| Compound | Symmetry | Case | Functional | Remark | Result |
|---|---|---|---|---|---|
| tin disulfide (SnS2) | - | isolated sheet, +3% in-plane biaxial strain | PET-OMat-S+D3(BJ) (machine-learned potential) | - | minimum optical phonon frequency ω_min at the Γ point (imaginary modes negative) 187.8 1/cm |
| O5TaV | Pm, no. 6 | - | GGA-PBEsol | doubtful | conduction-band effective mass 1.06 m_0 |
| TaCrMoC3 | P3m1 | -1% biaxial strain in the (0001) plane | r²SCAN | - | magnetic moment per atom 0.34 μB/atom |
| Ta4WHf2C7 | Cm | - | GGA-PBE | - | formation energy from the elements -0.66 eV per atom |
| Cd2CrMnPt2 | Pm, no. 6 | - | GGA-PBE | - | formation energy from the elements 0.06 eV per atom |
| Ir3PdGeSi3 | Pm | - | GGA-PBEsol | - | ⟨d⟩ from the Ir site to its 10 NNs 2.656 angstrom |
| Sn2BiTaO6 | Amm2 | - | GGA-PBEsol | - | conduction-band effective mass 0.72 m_0 |
| In2Mn9Zr | P4/mbm, no. 127 | - | GGA-PBE | - | magnetic moment per atom 0.19 μB/atom |